Simulation summary

An As_P center (site 1 of 2) in Y5HfP6 (space group No. 12) (1 in 18) was studied in BLYP, where its density of states within about 0.4 eV of the Fermi energy equals 0.194 states/eV per atom.
Within GGA-PBEsol, LaY2PS2 (space group No. 1) is found to have a density of states within about 0.4 eV of the Fermi energy of 0.386 states/eV per atom and an Y3PS2–La3PS2 mixing energy (C2/m endmembers as reference) of 17.39 meV/atom.
Within GGA-PBEsol, Y5S6 (space group No. 12) is found to have a density of states within about 0.4 eV of the Fermi energy of 0.338 states/eV per atom.
A neutral V_W center (site 3 of 3) in W3Mo (space group No. 139) (32-atom cell) was studied in DFT-LDA, where its density of states within about 0.4 eV of the Fermi energy equals 0.550 states/eV per atom.